DFT results

Q: What does PBEsol on r²SCAN geometries give for molybdenum diffusion by exchange with a vacancy in cubic AlSc (Pm-3m) (on Al's site, paired with a vacancy of Al, rich limits set by the pure elements or spontaneous vacancies, ignoring other compounds) (remark: the same calculation in r2SCAN missed its lab check; the whole cell distorts, so it may depend on the cell's size; an upper bound; diffusion in real samples may be far faster)?
A: The Q with thermal equilibrium vacancies (Sc-rich limit) is 3.50 eV and the Q with thermal equilibrium vacancies (Al-rich limit) is 4.43 eV.